{"compound": "Ti6Al2C5", "space_group": "R-3m", "method": "r2SCAN", "net spin moment [μB per atom]": 0.0}
{"compound": "Rb5LiPu6Cl36", "space_group": "R3", "method": "r2SCAN+U", "remark": "the magnetic order is undecided", "net spin moment [μB per atom]": 0.0}